HfK₂TeO₆ (Fm3̄m, #225) by r²SCAN+D3(BJ) => atomic volume 12.7 Å³ per atom